optB88-vdW on rev-vdW-DF2 geometries predicts that an ordered monolayer of the carboxylic acid C5H10O2 (R-COOH → RCOO* + ½ H2, R = butyl) on adsorbate-free Ni(111) surface (5.5 molecules per nm², 2 per cell) (remark: not checked against measurements; uncertain by about 0.2 μB) has a change in the ferromagnetic slab's spin moment on coating of 0.2 μB per molecule.